crystal; system; functional; remark; result
MFM capacitor at 0 V (ferroelectric: tetragonal P4mm BaTiO3 (001), both electrodes: Pt (001)); 17 cation planes thick, ending in BaO, at -1% biaxial strain, fcc Pt strained to fit the film, abrupt single-domain model, planes counted from the interface that the polarization points away from; r²SCAN+rVV10; not checked against measurements; "mean QTAIM charge of the cations in cation plane 7 1.56 e; mean QTAIM charge of the cations in cation plane 8 2.28 e; mean QTAIM charge of the cations in cation plane 9 1.56 e; mean QTAIM charge of the cations in cation plane 10 2.28 e; mean QTAIM charge of the cations in cation plane 11 1.56 e; mean QTAIM charge of the cations in cation plane 12 2.28 e"
w-Al0.67Sc0.33N(0001) capacitor (Mo(110) electrodes, shorted, V = 0); 8 cation planes thick, ordered alloy with zigzag chains of the rarer cation, bcc Mo strained to fit the film, abrupt single-domain model, planes counted from the interface that the polarization points away from; r²SCAN+rVV10; not checked against measurements; "mean QTAIM charge of the cations in cation plane 7 2.22 e; mean QTAIM charge of the cations in cation plane 8 2.03 e"